Y10ZnIn in I4/mmm, no. 139
functional: TM
remark: doubtful: it includes the strain energy of another functional's geometry
energy of mixing from Y5Zn and Y5In in the P4/mmm structure: 11.31 meV/atom